bare Co(0001) surface, surface Co atom (bonded to H and 9 Co; level with the adsorbate-free surface's top heavy atom; one of 2 alike) beside reacted B2H6 (split into B2H5 (on Co) and H (on Co)), surface coverage 1.19 nm⁻² by r²SCAN+rVV10 (remark: other products may be lower) → bond length Co-H 1.71 Å, shortest bond length Co-Co 2.38 Å, longest bond length Co-Co 2.48 Å